Computed values

| Crystal | Case | Theory | D(E) averaged from about 0.2 eV below to about 0.2 eV above EF [states/eV per atom] | Average in-plane Young's modulus of the sheet [N/m] |
|---|---|---|---|---|
| TiSe2 | sheet | DFT (PBEsol) | 0.307 | 61.46 |